{"formula": "α-quartz silica", "sg": "P3₂21, No. 154", "case": "C_Si–C_Si complex, charge +1, C1 symmetry, atom: the defect's C with the shorter distance to its nearest O, with 3 O as neighbours", "xc": "DFT-r2SCAN", "highest single-atom vibrational wavenumber with all other atoms frozen [1/cm]": 1464, "Einstein-oscillator wavenumber ν̃_E for one atom vibrating along its second-stiffest axis in an otherwise rigid lattice [1/cm]": 1078, "ν̃_E (softest axis, all other atoms fixed) [1/cm]": 693}
{"formula": "wurtzite AlN", "sg": "P63mc", "case": "Ge on Al's site next to O on N's site, charge -2, Cs symmetry, atom: the defect's O, with 3 Al as neighbours", "xc": "DFT-r2SCAN", "highest single-atom vibrational wavenumber with all other atoms frozen [1/cm]": 651, "Einstein-oscillator wavenumber ν̃_E for one atom vibrating along its second-stiffest axis in an otherwise rigid lattice [1/cm]": 630, "ν̃_E (softest axis, all other atoms fixed) [1/cm]": 357, "highest local vibrational mode (LVM) frequency with only this atom allowed to move (72-site supercell, single-k-point sampling) [1/cm]": 622}
{"formula": "B4 zinc oxide", "case": "C_O defect, charge 0, Cs symmetry, atom: the defect's C, with 4 Zn as neighbours", "xc": "DFT-r2SCAN", "highest single-atom vibrational wavenumber with all other atoms frozen [1/cm]": 567, "Einstein-oscillator wavenumber ν̃_E for one atom vibrating along its second-stiffest axis in an otherwise rigid lattice [1/cm]": 439, "ν̃_E (softest axis, all other atoms fixed) [1/cm]": 433}
{"formula": "monoclinic gallium(III) oxide", "case": "C_O–Mg_Ga complex, charge +2, at a 6-fold site of Ga and a 3-fold site of O, C1 symmetry, atom: the defect's C, with 2 O and 1 Ga as neighbours", "xc": "DFT-r2SCAN", "highest single-atom vibrational wavenumber with all other atoms frozen [1/cm]": 932, "Einstein-oscillator wavenumber ν̃_E for one atom vibrating along its second-stiffest axis in an otherwise rigid lattice [1/cm]": 817, "ν̃_E (softest axis, all other atoms fixed) [1/cm]": 485}
{"formula": "4H-silicon carbide", "case": "B_C–O_C complex, 4H polytype, charge +1, Cs symmetry, atom: the defect's B, with 4 Si as neighbours", "xc": "DFT-r2SCAN", "highest single-atom vibrational wavenumber with all other atoms frozen [1/cm]": 885, "Einstein-oscillator wavenumber ν̃_E for one atom vibrating along its second-stiffest axis in an otherwise rigid lattice [1/cm]": 828, "ν̃_E (softest axis, all other atoms fixed) [1/cm]": 723}
{"formula": "diamond cubic silicon", "sg": "Fd-3m, No. 227", "case": "C_Si–Zn_Si complex, charge -2, C3v symmetry, atom: the defect's C, with 3 Si and 1 Zn as neighbours", "xc": "DFT-r2SCAN", "highest single-atom vibrational wavenumber with all other atoms frozen [1/cm]": 630, "Einstein-oscillator wavenumber ν̃_E for one atom vibrating along its second-stiffest axis in an otherwise rigid lattice [1/cm]": 624, "ν̃_E (softest axis, all other atoms fixed) [1/cm]": 464}
{"formula": "β-Si3N4", "sg": "P63/m", "case": "B on Si's site next to C on Si's site, charge 0, C1 symmetry, atom: the defect's C, with 3 N as neighbours", "xc": "DFT-r2SCAN", "highest single-atom vibrational wavenumber with all other atoms frozen [1/cm]": 1132, "Einstein-oscillator wavenumber ν̃_E for one atom vibrating along its second-stiffest axis in an otherwise rigid lattice [1/cm]": 961, "ν̃_E (softest axis, all other atoms fixed) [1/cm]": 629}
{"formula": "wurtzite GaN", "sg": "P63mc", "case": "S on N's site next to interstitial N, charge 0, Cs symmetry, atom: the defect's N, with 1 S and 3 Ga as neighbours", "xc": "DFT-r2SCAN", "highest single-atom vibrational wavenumber with all other atoms frozen [1/cm]": 792, "Einstein-oscillator wavenumber ν̃_E for one atom vibrating along its second-stiffest axis in an otherwise rigid lattice [1/cm]": 762, "ν̃_E (softest axis, all other atoms fixed) [1/cm]": 376}